First-principles data

r2SCAN run on Au2InAlTe4 [I-4], on the lattice of Ag2InAlTe4 finished: mean distance to the nearest neighbour = 2.716 Å, mean distance from the Au site to its 4 nearest neighbours = 2.767 Å